First-principles data

DFT (r2SCAN) predicts that a Zn atom (bonded to 4 O; 2.85 Å from the defect) at interstitial H (charge -1; as H on metal; nearest metals Zn at 1.6 Å, Zn at 1.7 Å, Ga at 2.5 Å, Zn at 2.9 Å and Zn at 2.9 Å) in a-GaZnO (Ga:Zn = 1:2) (remark: such values missed their lab check; a learned potential made the glass; usually not the lowest form at this charge; includes a lasting rearrangement of the glass) has a quadrupole coupling C_Q of ⁶⁷Zn of 24.3 MHz and a field-gradient asymmetry η of 0.35.
HSE06 on r2SCAN geometries gives an O atom (bonded to 4 In at 2.15 to 2.26 Å) in amorphous In-Ga-Zn-O (In:Ga:Zn = 10:1:1) (undefected host, quenched structure no. 5) (remark: such values missed their lab check; a learned potential made the glass) a quadrupole coupling C_Q of ¹⁷O of -1.40 MHz.
optB88-vdW//rev-vdW-DF2 predicts that the reaction Ru(chd)(CO)3* → Ru(cyclo[CH2CHCHCHCHCH])(CO)3* + H* on Al-terminated RuAl(100) precovered with 1.2 chd per nm² (1.61 nm² cell, chd: 1,3-cyclohexadiene) (remark: the same calculation in rev-vdW-DF2 missed its lab check on clean surfaces' barriers; it binds differently on the clean surface) has an energy of the transition state less that on the clean surface, both relative to the gas of 0.27 eV.
binary-encounter-Bethe (BEB) theory on G0W0 levels//ωB97X-D3(BJ) predicts that gaseous SnH (name: tin monohydride) (remark: not checked against measurements) has a total electron-impact ionization cross section at 50 eV of 5.92 Å², a total electron-impact ionization cross section at 70 eV of 5.51 Å², a total electron-impact ionization cross section at 100 eV of 4.81 Å², a total electron-impact ionization cross section at 200 eV of 3.29 Å², a total electron-impact ionization cross section at 500 eV of 1.72 Å² and a total electron-impact ionization cross section at 1000 eV of 0.998 Å².
LC-ωPBE-D3(BJ)/SMD//B3LYP-D4 gives the aqueous cleavage of the Si-Si bond of SiF-Si at a corner of a ten-atom cage cut from silicon and capped with H, as on a (111) face (a cluster model of silicon) by acid hydrolysis with H3O⁺ (3 extra explicit H2O, [etchant] = 1 M, associative pathway) (remark: this method missed its lab check; the change with temperature is unreliable; rough, as its top isn't a saddle; a lower path may exist; probably too high, as the hydronium must stay beside the bond) a log10 of the Eyring rate per bond in s⁻¹ (80 °C, 1 mol/L of etchant) of -16.4 and a log10 of the Eyring rate per bond in s⁻¹ (160 °C, 1 mol/L of etchant) of -12.9.
harmonic transition-state theory on RPBE//rev-vdW-DF2 predicts that SiH4* dissociation to SiH3* + H* on the (112) face of Si-terminated tetragonal MoSi2 carrying 1.8 C6H6 per nm² (slab area 1.65 × 10⁻¹⁴ cm² per cell) has a log10 of the reaction probability per collision from the gas (300 °C, if the layer doesn't block it) of -8.1.
r2SCAN+rVV10 gives the band of the Si-O stretch of OH bonded to Si (the lower in wavenumber of 2 such; 3 modes per cell) at the reacting site after the step O-H* + Hf(NMe2)4 → O-Hf(NMe2)3* + HNMe2 on OH-terminated 4H-SiC(0001) (one OH per surface Si atom) (computational cell 1.0 nm² in area) (remark: not checked against measurements; an idealized termination; the product may have lower forms) an infrared intensity (per cell, field normal to the surface) of 55 km/mol.
DFT (r2SCAN) gives substitutional hydrogen on an oxygen site, H_O, in amorphous indium hafnium zinc oxide (In:Hf:Zn = 3:1:2) (remark: a learned potential made the glass; not checked against measurements; the RPA puts such levels lower in energy; some of its traps are shallow in r2SCAN, and may ionise in a larger cell; at some sites another trap is over 1 eV lower) a standard deviation over sites of the transition level (+1/-1) of 0.33 eV and a standard deviation over sites of the transition level (+1/-1, after any downhill hop at each charge) of 0.28 eV.
hybrid DFT (HSE06) gives Si on B's site next to a vacancy of B in cubic BAs (F-43m) (in its lowest form at each charge) (remark: the spin is unsure; not checked against measurements) a lowest principal value of the elastic dipole (positive if it expands the crystal) (charge 0) of 6.7 eV, a middle principal value of the elastic dipole (positive if it expands the crystal) (charge 0) of 7.5 eV and a highest principal value of the elastic dipole (positive if it expands the crystal) (charge 0) of 16.2 eV.
RPBE on r2SCAN geometries gives Mn on Ir's site in IrO2 (P42/mnm) (remark: not checked against measurements) a solution energy (against bulk Mn and bulk Ir) of -2.58 eV.
r2SCAN+rVV10 gives aniline adsorbed on Ge(100)-(2×1), with one SH and one H on each dimer, and every SH on the same side of the row (associative (non-dissociative) adsorption at 0.78 nm⁻²) (remark: not checked against measurements) an adsorption energy (negative if bound) of -0.66 eV.
rev-vdW-DF2 predicts that the SnSSe-on-PtSe2 bilayer with the SnSSe layer ordered Se-Sn-S upward, in the intermediate stacking midway between AbC AbC and AbC BcA (atomic planes listed from the bottom, A/B/C for anions, layers strained to share one in-plane unit cell) (remark: not checked against measurements; sensitive to the choice of valence shells) has an energy relative to AbC AbC stacking of 22.38 meV per unit cell and an interlayer spacing between the facing atomic planes of 3.025 Å.